| formula | space group | system | functional | remark | result |
|---|---|---|---|---|---|
| ZnTlF6 | No. 2 | - | r2SCAN+D3(BJ) | - | average DOS within approximately ±0.2 eV of the Fermi level 0.601 states/eV per atom |
| Ta5W | No. 123 | - | DFT-HSE06 | - | average DOS within approximately ±0.2 eV of the Fermi level 0.900 states/eV per atom |
| Be2Au | No. 227 | - | DFT-HSE06 | - | average DOS within approximately ±0.2 eV of the Fermi level 0.111 states/eV per atom |
| TaZn6Al | No. 123 | - | DFT (LDA) | - | average DOS within approximately ±0.2 eV of the Fermi level 0.360 states/eV per atom |
| Y2AgGa | No. 38 | - | DFT-PBEsol | - | average DOS within approximately ±0.2 eV of the Fermi level 0.867 states/eV per atom; ⟨v_F⟩ 2.769 10⁵ m/s; G_Hill 23.66 GPa; isotropic Young's modulus in the Voigt–Reuss–Hill (VRH) scheme 63.69 GPa; directionally averaged bare plasma frequency 3.010 eV; orientationally averaged ρλ figure of merit 17.17 10⁻¹⁶ Ω m² |
| CdSbP | No. 24 | - | vdW-DF3-opt1 | - | average DOS within approximately ±0.2 eV of the Fermi level 0.016 states/eV per atom |
| VTiSiC3 | No. 156 | +3.6% [11-20]/[1-100] shear strain | AM05 | - | average DOS within approximately ±0.2 eV of the Fermi level 0.433 states/eV per atom; elastic strain energy 4.583 meV per atom; shear stress σ_s 3.614 GPa |
| PdIrGeSi | No. 65 | - | DFT-HSE06 | - | average DOS within approximately ±0.2 eV of the Fermi level 0.267 states/eV per atom |
| ZrSeTe | No. 12 | - | N12 | - | average DOS within approximately ±0.2 eV of the Fermi level 0.160 states/eV per atom |
| SrInZn2Ga | Imm2 | - | r2SCAN+SOC | - | average DOS within approximately ±0.2 eV of the Fermi level 0.324 states/eV per atom |
| NiCu2 | No. 164 | under uniaxial strain of +0.75% in the [11-20] direction | DFT-r2SCAN | - | average DOS within approximately ±0.2 eV of the Fermi level 0.569 states/eV per atom; ⟨v_F⟩ 4.983 10⁵ m/s; elastic strain energy 0.442 meV per atom; tension-positive uniaxial stress 1.586 GPa |
| BaCa3Pd | No. 221 | - | SCAN+rVV10 | doubtful | average DOS within approximately ±0.2 eV of the Fermi level 0.820 states/eV per atom |